Computed values

Mo substituting for Sr (12-fold site) in Ruddlesden–Popper Sr3Ti2O7 (space group I4/mmm) (16.7% Mo) was studied in GGA-PBEsol (remark: doubtful: two programs disagree under PBEsol), where its maximum local spin moment equals 1.119 Bohr magnetons. Within PBE0, neutral P_In (site 2 of 6) in In6N4PAs (space group P3m1, no. 156) (36-atom cell) is found to have a maximum local spin moment of 0.000 Bohr magnetons. Within r²SCAN, the (11-20) surface of KLiMnCl6 (space group P312) (6.2 Å film) is found to have a maximum local spin moment of 3.588 Bohr magnetons. Within GGA-PBEsol, neutral V_Be in Be2SrPAs (space group I4mm, no. 107) (25-atom cell) is found to have a maximum local spin moment of 0.003 Bohr magnetons.